First-principles data

AlCu (P4/mmm) by PBEsol => density of states within about 0.4 eV of the Fermi energy 0.301 states/eV per atom, isotropically averaged Drude plasma energy 8.393 eV, in-plane Drude plasma frequency 7.777 eV, intraband plasma frequency ω_p (E ∥ c) 9.506 eV, orientation-averaged ρλ product 7.641 10⁻¹⁶ Ω m², in-plane ρ_0 × λ (⊥ c) 8.843 10⁻¹⁶ Ω m²
PbSiGe2 (#160), V(Pb)^0 center, 28-atom host supercell by revPBE => density of states within about 0.4 eV of the Fermi energy 0.261 states/eV per atom
TiHf5C6 (#12) by PBE => density of states within about 0.4 eV of the Fermi energy 0.149 states/eV per atom
Sn8PtPd (#21) by PBE => density of states within about 0.4 eV of the Fermi energy 0.399 states/eV per atom, formation energy referenced to the Ccce phases of PtSn4 and PdSn4 1.107 meV atom⁻¹
PtTe2 (platinum ditelluride) (#164), P(Te) center, site fraction 1/18 by optB88-vdW => density of states within about 0.4 eV of the Fermi energy 0.358 states/eV per atom
SnSi2CGe2 (#8), Bi(Sn) center (next to 2 C), 25% Bi substitution by PBEsol => density of states within about 0.4 eV of the Fermi energy 0.231 states/eV per atom
CoNiO2 (#166) by LDA => density of states within about 0.4 eV of the Fermi energy 0.701 states/eV per atom
Sr3Zn6Sb5As (P31m) by PBEsol => density of states within about 0.4 eV of the Fermi energy 0.062 states/eV per atom, formation energy referenced to the P-3m1 phases of SrZn2Sb2 and SrZn2As2 6.271 meV atom⁻¹
CaCu5-type Cu5Sr by LDA => density of states within about 0.4 eV of the Fermi energy 0.414 states/eV per atom
Sn7La3 (#65), In(Sn) center (site 2 of 4), 7.14% In substitution by LDA => density of states within about 0.4 eV of the Fermi energy 0.473 states/eV per atom
Ir (iridium) by r²SCAN => density of states within about 0.4 eV of the Fermi energy 0.892 states/eV per atom
TaCd3 (P4/mmm), under +0.5% of biaxial strain in the (001) plane by PBEsol => density of states within about 0.4 eV of the Fermi energy 0.385 states/eV per atom
AlZr2N (#194), C(N) center, site fraction 1/8 by PBE => density of states within about 0.4 eV of the Fermi energy 0.379 states/eV per atom
MoTaS4, freestanding sheet by r²SCAN+rVV10 => density of states within about 0.4 eV of the Fermi energy 0.425 states/eV per atom
Sn2Fe6GeSi3 (#187) by WC => density of states within about 0.4 eV of the Fermi energy 0.898 states/eV per atom, spin polarization near the Fermi level -62.08 %, max. atomic spin moment m_s 1.056 μ_B
rock-salt HfN (Fm-3m) by PBE => density of states within about 0.4 eV of the Fermi energy 0.308 states/eV per atom
ZrHf6C7 (#166) by r²SCAN+rVV10 => density of states within about 0.4 eV of the Fermi energy 0.130 states/eV per atom
V2ZrHfS8 (#12) by PBE+D3(BJ) => density of states within about 0.4 eV of the Fermi energy 0.490 states/eV per atom, spin polarization near the Fermi level 68.47 %, max. atomic spin moment m_s 1.014 μ_B, formation energy referenced to the P2/m phases of HfVS4 and ZrVS4 0.215 meV atom⁻¹
MoWGe2Si2 (#99), V(Mo)^0 center, 24-atom host supercell by PBEsol => density of states within about 0.4 eV of the Fermi energy 0.231 states/eV per atom
ScInAlAs3 (P3m1), C substituting for As (next to 3 In and 3 Sc), 16.7% C by LDA => density of states within about 0.4 eV of the Fermi energy 0.365 states/eV per atom
NiCoSi4 (#59), Sb(Si) center (10-fold site), site fraction 1/16 by PBEsol => density of states within about 0.4 eV of the Fermi energy 0.185 states/eV per atom
IrO2 (P42/mnm), neutral O interstitial, 24-atom cell by LDA => density of states within about 0.4 eV of the Fermi energy 0.475 states/eV per atom
W (wolfram), Zn(W) center, site fraction 1/32 by r²SCAN => density of states within about 0.4 eV of the Fermi energy 0.398 states/eV per atom
VCrO3 (#161), Mn(V) center, site fraction 1/8 by r²SCAN => density of states within about 0.4 eV of the Fermi energy 0.240 states/eV per atom, spin polarization near the Fermi level -100 %, M_tot per cell 6 μ_B, max. atomic spin moment m_s 3.697 μ_B